DFT results

SrAgAsO₄ [Cmcm, No. 63], Cd replacing Ag (Cd_Ag); HSE; transition level above valence band (+1/0) 3.07 eV; transition level below conduction band (+1/0) 0.06 eV
BaSiO3 [P212121], interstitial O; HSE; transition level above valence band (+1/0) 0.90 eV; transition level below conduction band (+1/0) 5.49 eV
Ba2Ca(BO3)2 [C2/m], O vacancy, site 8j at 0.02 0.28 0.27; r²SCAN with HSE06 band edges; transition level above valence band (+2/+1) 2.77 eV; transition level below conduction band (+2/+1) 3.12 eV; transition level above valence band (+1/0) 3.35 eV; transition level below conduction band (+1/0) 2.54 eV; transition level above valence band (0/-1) 5.51 eV; transition level below conduction band (0/-1) 0.39 eV
Cd₂SnGeP₄ [I-4, No. 82], In replacing Cd (In_Cd), site 2a: 0 0 0; HSE (remark: further charges may be stable); transition level above valence band (+1/0) 1.40 eV; transition level below conduction band (+1/0) 0.00 eV
In₇GaP₈ [F-43m, No. 216], Mg replacing Ga (Mg_Ga); DD-RSH-CAM; transition level above valence band (0/-1) 0.05 eV; transition level below conduction band (0/-1) 1.41 eV
orthorhombic BiSbSe₃, Se vacancy (V_Se), 4c (0.21, 0.25, 0.3); r²SCAN+rVV10 with HSE06 band edges (remark: further charges may be stable); transition level above valence band (+2/0) 1.04 eV; transition level below conduction band (+2/0) 0.30 eV
BiInTeS2 [P21/m], Sn on Bi's site; r²SCAN+rVV10 with HSE06 band edges (remark: further charges may be stable); transition level above valence band (+1/-1) 0.69 eV; transition level below conduction band (+1/-1) 0.92 eV
alpha-PbO2-type magnesium difluoride, F vacancy (V_F); DD-RSH-CAM; transition level above valence band (+1/0) 10.60 eV; transition level below conduction band (+1/0) 3.75 eV; transition level above valence band (0/-1) 11.82 eV; transition level below conduction band (0/-1) 2.53 eV
PtP₂S₆ [C2, No. 5], S vacancy (V_S), 4c (0.24, 0.84, 0.24); r²SCAN+rVV10 with HSE06 band edges (remark: further charges may be stable); transition level above valence band (0/-1) 1.20 eV; transition level below conduction band (0/-1) 0.71 eV
stannite CuZn2GaSe4 [I-42m], Mg on Ga's site; r²SCAN with HSE06 band edges; transition level above valence band (0/-1) 0.06 eV; transition level below conduction band (0/-1) 1.74 eV
β-tellurium(VI) oxide, C replacing O (C_O); r²SCAN with HSE06 band edges (remark: further charges may be stable); transition level above valence band (+1/0) 2.70 eV; transition level below conduction band (+1/0) 0.23 eV
BaSn₂O₃ [C2/c, No. 15], Sb replacing Sn (Sb_Sn); DD-RSH-CAM (remark: further charges may be stable); transition level above valence band (+1/0) 1.65 eV; transition level below conduction band (+1/0) 0.46 eV
spinel MgSc2Se4 [Fd-3m], interstitial Sc; DD-RSH-CAM (remark: further charges may be stable); transition level above valence band (+3/+2) 1.76 eV; transition level below conduction band (+3/+2) 0.72 eV; transition level above valence band (+2/+1) 2.41 eV; transition level below conduction band (+2/+1) 0.08 eV
Y3GaS6 [Cmc21], Mg on Y's site, site 8b at 0.18 0.4 0.09; HSE; transition level above valence band (+1/-1) 1.10 eV; transition level below conduction band (+1/-1) 1.99 eV
SrCuScS₃ [Cmcm, No. 63], La replacing Sr (La_Sr); HSE; transition level above valence band (+1/0) 1.85 eV; transition level below conduction band (+1/0) 0.04 eV
TbHo₃S₆ [P2₁/m, No. 11], Ho vacancy (V_Ho), 2e site (0.16, 0.25, 0.58); HSE (remark: 4f levels left out); transition level above valence band (+1/-1) 0.87 eV; transition level below conduction band (+1/-1) 1.03 eV; transition level above valence band (-1/-3) 1.16 eV; transition level below conduction band (-1/-3) 0.73 eV